Computed values

amorphous InGaZnO4 of low density (5.53 g/cm³), O atom (bonded to 1 Ga and 3 Zn; 2.89 Å from the defect) at an O vacancy holding one H (charge -1; as H on metal; the missing O was bonded to 1 In, 1 Ga and 1 Zn; nearest metals Zn at 1.8 Å, In at 2.4 Å, Ga at 2.8 Å, In at 2.9 Å and Zn at 3.0 Å) / DFT (r2SCAN) (remark: not checked against measurements; a learned potential made the glass; metals trap two of the electrons, and in HSE06 such forms are almost never as stable as charge +1; includes a lasting rearrangement of the glass; without the cell's charged background, about 0.2 eV higher per unit of positive charge; with the core hole its sign may differ) / O 1s XPS binding energy shift (initial-state approximation) referenced to the mean of all O sites in the defect-free film 0.42 eV / O 1s binding energy shift in the initial-state approximation, relative to the same atom without the defect -0.14 eV